| crystal | case | theory | remark | change in the vacuum energy level from the adsorbate-free to the adsorbate-covered surface [eV] |
|---|---|---|---|---|
| SiO2(101) (α-cristobalite, single SiOH: 4.9 nm⁻²) | adsorbed product of the step O-Si(OEt)3* + H2O → O-Si(OH)(OEt)2* + EtOH (earlier: Si(OEt)4 binds at O-H and loses OEt as EtOH), surface coverage 0.61 nm⁻² | r2SCAN on r2SCAN+rVV10 geometries | the product may have lower forms | -0.32 |